Computed values

hexagonal GaN, Ni interstitial defect (Ni(i)), charge +2, spin 1, about C3v symmetry, nucleus: Ga with 4 N at 1.93 to 2.01 Å, 3.93 Å from the atom with the most spin, mean of 3 alike
functional: r²SCAN on HSE06 geometries
remark: the isotropic part lacks core polarization; in a test radical the isotropic part was over 25% off the all-electron value
⁶⁹Ga isotropic hyperfine coupling: 7.47 MHz
dipolar hyperfine coupling T(⁶⁹Ga) (A∥ = A_iso + 2T): 1.78 MHz

GaInO4Zn (space group P2/m), Mg–vacancy defect pair (Mg(Zn)–Vac(Zn)), Ga and Zn ordered in rows, charge -1, spin 1/2, about C1 symmetry, nucleus: Ga with 5 O at 1.87 to 2.15 Å, 1.89 Å from the atom with the most spin
functional: r²SCAN on HSE06 geometries
remark: this charge is never the stable one; the isotropic part lacks core polarization; in a test radical the isotropic part was over 25% off the all-electron value
⁶⁹Ga isotropic hyperfine coupling: -97.2 MHz
dipolar hyperfine coupling T(⁶⁹Ga) (A∥ = A_iso + 2T): -1.16 MHz

zinc-blende GaP, Ga self-interstitial (Ga(i)), charge 0, spin 1/2, about Cs symmetry, nucleus: Ga with 4 P at 2.33 to 2.38 Å, 2.93 Å from the atom with the most spin
functional: HSE
remark: this charge is never the stable one; the state is in doubt; the isotropic part lacks core polarization
⁶⁹Ga isotropic hyperfine coupling: 74.6 MHz
dipolar hyperfine coupling T(⁶⁹Ga) (A∥ = A_iso + 2T): 0.54 MHz

monoclinic Ga2O3, C–H defect pair (C(O)–H(i)), charge 0, spin 1/2, on the O site with 3 Ga at a mean 1.91 Å, about Cs symmetry, nucleus: Ga with 3 O at 1.84 to 1.88 Å and 1 C at 1.91 Å, 1.91 Å from the atom with the most spin
functional: PBEsol on HSE06 geometries
remark: this charge is never the stable one; the isotropic part lacks core polarization
⁶⁹Ga isotropic hyperfine coupling: -132 MHz
dipolar hyperfine coupling T(⁶⁹Ga) (A∥ = A_iso + 2T): 2.95 MHz

zinc-blende AsGa, Ga vacancy defect (Vac(Ga)), charge -1, spin 1, about C3v symmetry, nucleus: Ga with 4 As at 2.46 to 2.48 Å, 2.46 Å from the atom with the most spin, mean of 6 alike
functional: PBEsol on HSE06 geometries
remark: probably depends on the cell's size; the isotropic part lacks core polarization
⁶⁹Ga isotropic hyperfine coupling: 2.11 MHz
dipolar hyperfine coupling T(⁶⁹Ga) (A∥ = A_iso + 2T): 3.18 MHz

diamond cubic Si, Ga–Ga defect pair (Ga(Si)–Ga(Si)), charge -1, spin 1/2, about D3d symmetry, nucleus: Ga with 3 Si at 2.38 Å and 1 Ga at 2.59 Å, part of the defect and with the most spin, mean of 2 alike
functional: DD-PBE0 on HSE06 geometries
remark: the isotropic part lacks core polarization
⁶⁹Ga isotropic hyperfine coupling: 38.6 MHz
dipolar hyperfine coupling T(⁶⁹Ga) (A∥ = A_iso + 2T): 72.9 MHz